{"formula": "Pb₅Ta₂O₈I₄", "sg": "P1, no. 1", "xc": "DFT-r2SCAN", "calculated density [g/cm^3]": 7.60, "energy above the convex hull of competing phases [meV atom⁻¹]": 57, "cohesive energy [eV/atom]": 4.83}